Calculated properties

## As_Si at the (112)[1-10] symmetric tilt grain boundary in C11b MoSi<sub>2</sub>, area per solute atom of 0.82 nm²
PBEsol results
remark: not checked against measurements; the solute relaxes over 1 Å off that site
segregation energy at the most stable site, relative to a substitutional site in bulk MoSi<sub>2</sub> (negative = favorable segregation): -0.66 eV